Simulation summary

amorphous HfO2 with 6.7×10¹⁴ OH/cm², reaction O-[C6H12BO2]* + Hf(NMe2)4 → O-Hf(NMe2)3* + [C6H12BO2]NMe2 (Hf(NMe2)4 = tetrakis(dimethylamido)hafnium) at a full inhibitor layer of pinacolborane (bound by HBpin + H* → BC6H12O2* + H2; 3.3 per nm²), 1.19 nm² cell, gas at 10 Pa by transition-state theory on rev-vdW-DF2//r2SCAN+rVV10 (remark: not checked against measurements; from a constrained structure, not a true saddle; one patch of a glass that a learned potential made; the final products' energy is unknown; with estimated vibrations) -> log10 of the net rate per site in s⁻¹, ignoring competing reactions (150 °C) -85.7, log10 of the net rate per site in s⁻¹, ignoring competing reactions (250 °C) -70.8, log10 of the net rate per site in s⁻¹, ignoring competing reactions (350 °C) -60.6
W (110), bare, reaction C2H5S* → C2H5* + S* at a full inhibitor layer of ethanethiol (bound by EtSH → C2H5S* + ½ H2; 6.1 per nm²), 1.48 nm² cell by transition-state theory on optB88-vdW//r2SCAN+rVV10 (remark: r2SCAN+rVV10 missed its lab check on layers' densities and losses; other bonds change too; the loss may only thin the layer; the product can fall back, so it assumes a further step that takes 1 s; the products may lie far above their lowest places; with estimated vibrations) -> log10 of the net rate per site in s⁻¹, ignoring competing reactions (150 °C) 3.0, log10 of the net rate per site in s⁻¹, ignoring competing reactions (250 °C) 2.4